formula & space group & case & functional & result \\
\hline
La$_{5}$ScZn$_{4}$ & - & film with its surfaces parallel to the (110) planes, about 8 Å thick, with Cu for the outermost Zn & DFT (PBEsol) & average nearest-neighbor distance 3.024 Å; height difference Δz between the highest and lowest atoms 5.192 Å; d$_{NN}$ between a substituted site and the rest of the film 2.881 Å \\
monoclinic Ge$_{3}$SiC$_{4}$ & Cm & (010) face, 6.5 Å film & DFT (PBEsol) & average nearest-neighbor distance 1.732 Å; distance between the top and bottom atomic planes of the slab 6.043 Å; shortest nearest-neighbor distance 1.407 Å \\
tetragonal RuRhPt$_{2}$Al$_{4}$ & P4mm & (110) face, 10.9 Å film & r2SCAN meta-GGA & average nearest-neighbor distance 2.527 Å; distance between the top and bottom atomic planes of the slab 8.922 Å; shortest nearest-neighbor distance 2.417 Å \\
monoclinic Zr$_{8}$N$_{3}$O$_{2}$ & C2/m & (110) face, 16.5 Å film & r2SCAN meta-GGA & average nearest-neighbor distance 2.231 Å; distance between the top and bottom atomic planes of the slab 14.87 Å; shortest nearest-neighbor distance 2.140 Å \\